First-principles data

PET-OMat-S (machine-learned potential) gives InSc2N3 (I-4m2) (on the lattice of InGa2N3) a lowest optical phonon at the zone centre (negative if imaginary) of 98.61 cm⁻¹.